DFT results

## wurtzite GaN alloyed with B at 2.08% of the cation sites, stress-free, one quasi-random Ga47BN48 cell, single domain
r2SCAN+rVV10 results
clamped-ion contribution to the piezoelectric constant e33: -0.86 C/m²
ion-relaxation contribution to e33: 1.63 C/m²
clamped-ion elastic constant C33: 472 GPa

## GaN(10-10) with 1 ML of OH on Ga and 1 ML of H on N (1 ML = one per top-layer atom of that element)
PBEsol ΔSCF on r2SCAN+rVV10 geometries results
remark: its lab check passed, but had no case like this
bulk-like N 1s binding energy at about 6 Å depth (vacuum-level reference, calibrated using one measured line): 402.33 eV

## CH$_2$CH on Si-terminated NiSi$_2$(111)
rev-vdW-DF2 results
shortest adsorbate-to-substrate C–Si bond distance: 1.87 Å
maximum C–H bond distance in the adsorbate: 1.10 Å
d(C–C) in the adsorbate: 1.34 Å

## clean AlN(0001)-2×2 with Al adatoms, reaction GeH4(g) → GeH3* + H* (dissociative adsorption; GeH3 goes to the Al rest atom and H to the Al adatom) at an adatom and the nearest rest atom (bare Al and bare Al), 1.00 nm² cell
HSE06-D3(BJ)//r2SCAN+rVV10 results
remark: not checked against measurements
adsorption energy prior to reaction, negative for binding: -0.72 eV

## aqueous cleavage of the Si-Si bond of SiH2(OH)-SiH2BH3⁻ (a cluster model of boron-doped silicon) by HF, 3 further explicit waters, etchant at 1 mol/L, associative path
DLPNO-CCSD(T)/CBS//B3LYP-D4 plus ωB97M-V/SMD solvation results
remark: this method missed its lab check; in ωB97M-V/SMD it lies below a neighboring minimum, so is no barrier from that side
Gibbs activation energy ΔG‡ of TS1 measured from the separate reactants (2 H transfers with formation of the Si-F bond, 25 °C): 84.8 kJ/mol

## amorphous In-Ga-Zn-O (In:Ga:Zn = 3:1:1), O atom (bonded to 2 In and 2 Zn; 2.76 Å from the defect) at interstitial H (charge -1; as a hydroxyl; nearest metals In at 2.5 Å, Zn at 2.7 Å, In at 2.7 Å, In at 2.8 Å and Zn at 3.1 Å)
LAK on r2SCAN geometries results
remark: such values missed their lab check; a learned potential made the glass; it may ionize in a larger cell; metals trap two of the electrons, and in HSE06 such forms are almost never as stable as charge +1
C_Q (e²qQ/h) of ¹⁷O: 1.80 MHz

## O at the asymmetric 33.6° grain boundary (-2 -13 5)/(-3 -3 2) (Σ33) in bcc Mo, lowest arrangement found, 1.43 solute atoms per nm²
r2SCAN meta-GGA results
shortest oxygen-molybdenum distance: 2.05 Å
avg. Bader charge (O solutes): -1.24 e
average volume of the Voronoi polyhedra around the O solute atoms: 11.4 Å^3

## hcp Mg (P6$_3$/mmc), (0001) top surface, current in that plane and perpendicular to [11-20], single crystal with fully diffuse surfaces
r2SCAN + a Boltzmann size-effect model results
remark: not checked against measurements
electrical resistivity at T = 295 K for a square cross-section interconnect line with 5 nm width: 25.4 μΩ·cm
electrical resistivity at T = 295 K for a square cross-section interconnect line with 10 nm width: 14.9 μΩ·cm
electrical resistivity at T = 295 K for a square cross-section interconnect line with 20 nm width: 9.48 μΩ·cm